DFT results

revPBE0 gives RbKNaTaSe₄ (space group I4̄) (remark: doubtful: it includes the strain energy of another functional's geometry) an enthalpy of mixing ΔH_mix from the I4̄2m end members RbNa₂TaSe₄ and RbK₂TaSe₄ of -2.266 meV atom⁻¹. hybrid DFT (HSE06) gives CoPdB₂ (space group Amm2) a lowest optical-branch frequency at the BZ center (negative for an imaginary mode) of 186.1 cm^-1. WC predicts that LaAuSe₂ (space group Pnnm) has a volume of 27.1 Å³ per atom. DFT (LDA) predicts that Ca₂PdIn (space group P4/mmm) (remark: doubtful: it includes the strain energy of another functional's geometry) has a ΔE_f of -0.58 eV per atom. rVV10 gives Hf₂H₄Se₃S (space group Cm) a ΔE_f of -0.81 eV per atom. DFT-PBEsol gives kesterite Cu2ZnSnSe4 (space group I-4) (+0.5% biaxial strain in the (100) plane) a lowest optical-branch frequency at the BZ center (negative for an imaginary mode) of 59.49 cm^-1. hybrid DFT (HSE06) gives SrZn₂MgGa (space group I4mm) a D(E) averaged from about 0.2 eV below to about 0.2 eV above E_F of 0.381 states/eV per atom. DFT-PBEsol gives SnPbTe₂ (space group P4/mmm) a crystallographic density D_x of 7.485 g cm⁻³, a mean nearest-neighbour (NN) spacing of 3.181 Å, a mean Pb–neighbor distance (6 nearest neighbors) of 3.182 Å and a mean Sn–neighbor distance (6 nearest neighbors) of 3.182 Å. PET-MAD-S 1.6 (machine-learned potential) gives MgCd5S2Te4 (space group P3m1) an elastic modulus C44 of 10.48 GPa, a Poisson's ratio (Voigt–Reuss–Hill average) of 0.357, a v_L (polycrystal) of 3.438 km s⁻¹, an aggregate shear-wave velocity V_S of 1.622 km s⁻¹ and a Θ_D (elastic) of 172.3 K. r²SCAN+D3(BJ) predicts that YSI (space group Pmmn) has a lowest optical-branch frequency at the BZ center (negative for an imaginary mode) of 41.81 cm^-1. hybrid DFT (HSE06) predicts that V₂CSn MAX phase has a lowest optical-branch frequency at the BZ center (negative for an imaginary mode) of 77.23 cm^-1. MS2 predicts that MoCu₂ (space group Fd3̄m) has a volume of 12.5 Å³ per atom.